{"compound": "Pb2ZrTiO6", "space_group": "P4mm", "system": "+0.8% biaxial strain in the (001) plane", "method": "DFT (PBEsol)", "a-axis length [Å]": 4.026, "lattice parameter c [Å]": 8.315, "mass per unit volume [g/cc]": 8.002, "mean nearest-neighbour (NN) spacing [Å]": 2.073, "shortest O–neighbor distance in the first coordination shell [Å]": 1.779, "d_max from O to its first coordination shell [Å]": 2.059}
{"compound": "Cd5HgS5Se", "space_group": "P31m", "method": "DFT (r2SCAN)", "a-axis length [Å]": 7.269, "lattice parameter c [Å]": 6.832, "mass per unit volume [g/cc]": 5.322, "mean nearest-neighbour (NN) spacing [Å]": 2.555}